Crystal; Symmetry; Case; Method; Remark; Result
amorphous In-Ga-Zn oxide (In:Ga:Zn = 1:1:2); -; "Ga atom (bonded to 4 O; to 5 O without the defect; 2.49 Å from the defect) at an O vacancy holding two H (charge 0; as two H on metals; the missing O was bonded to 1 In, 1 Ga and 2 Zn; nearest metals In at 2.1 Å, Zn at 2.1 Å, Zn at 2.1 Å, Ga at 2.5 Å and Zn at 3.4 Å)"; HSE06 on r²SCAN geometries; "such values missed their lab check; a learned potential made the glass"; ⁷¹Ga quadrupole coupling C_Q (eQV_zz/h) -19.5 MHz
reaction Ru(cod)(CO)3* → Ru(CO)3* + cod* on Ru(0001) precovered with 7.5 CO per nm²; -; 1.59 nm² cell, cod: 1,5-cyclooctadiene; r²SCAN+rVV10//rev-vdW-DF2; "the same calculation in rev-vdW-DF2 missed its lab check on clean surfaces' barriers; only an estimate, as no saddle converged"; "transition-state energy relative to the gas-phase reactant -1.77 eV; change in transition-state energy from the clean surface, with both energies relative to the gas 0.80 eV"
gaseous InMe2F; -; name: fluorodimethylindium; G0W0@ωB97X-D3(BJ)//ωB97X-D3(BJ); not checked against measurements; "binding energy of occupied level 2 counted down from the HOMO, degenerate levels counted once 11.5 eV; binding energy of occupied level 3 counted down from the HOMO, degenerate levels counted once 12.5 eV; binding energy of occupied level 4 counted down from the HOMO, degenerate levels counted once 14.2 eV; binding energy of occupied level 5 counted down from the HOMO, degenerate levels counted once 14.3 eV; binding energy of occupied level 6 counted down from the HOMO, degenerate levels counted once 14.5 eV; binding energy of occupied level 7 counted down from the HOMO, degenerate levels counted once 22.1 eV"
cubic CoSi2 (cobalt disilicide); Fm-3m, No. 225; random substitution of cobalt by chlorine, defect-to-lattice-site ratio 12.1:100, corresponding to 36% of the cobalt positions; DFT (PBEsol); "the lattice partly rebuilt itself on relaxing; a cell changed shape, which a film might not allow; not fully relaxed"; N(EF) 0.26 states/(eV atom)